DFT results

Crystal & Symmetry & Method & Calculated band gap [eV] \\
\hline
CaWO₃ & No. 167 & DFT (LDA) & 0.0 \\
ZrVIr & Imma & PBEsol+DMFT & 0.0 \\